w-BN (P63mc), +1% biaxial strain in the (0001) plane
functional: HSEsol
calculated band gap Eg: 6.5 eV
experiment: unstrained BN (phase not stated): band gap 6.4 eV (300 K, indirect)

orthorhombic Ge6 Si5 Ta1 (Pmm2)
functional: GFN1-xTB (tight binding)
calculated band gap Eg: 0.0 eV

HfZr3S8 (P-4m2)
functional: GGA-PBE
calculated band gap Eg: 0.8 eV

hexagonal Al1 N3 Ti4 (P6_3/mmc), uniaxial [0001] strain of +1.5%
functional: GGA-PBE
calculated band gap Eg: 0.0 eV
experiment: unstrained Al1 N3 Ti4 (P63/mmc): band gap 0 eV (a metal, no gap)